Calculated properties

r²SCAN run on K4Si23 (Pm-3n), (110) surface finished: surface energy = 0.70 J/m²
r²SCAN run on AgCuZnSnTe4 (No. 82) finished: shear modulus = 20 GPa, Young's modulus = 52 GPa
r²SCAN run on orthorhombic YAlO3 (remark: without LO-TO splitting) finished: highest zone-center phonon frequency = 737 cm⁻¹
r²SCAN, quasi-harmonic to first order run on Fe5Co3 (No. 229) finished: mean linear thermal expansion at 300 K by r2SCAN = 9.29 10⁻⁶/K, mean linear thermal expansion from 300 to 1000 K by r2SCAN = 10.3 10⁻⁶/K, mean Grüneisen parameter at 300 K by r2SCAN = 1.65, thermal pressure coefficient at 300 K by r2SCAN = 5.40 MPa/K